First-principles data

- TiTa2Nb6 (001) surface in C2/m, #12, 20.1 Å thick: HSE06 hybrid DFT (remark: doubtful: it includes the strain energy of another functional's geometry) E_surf 2.72 J m⁻²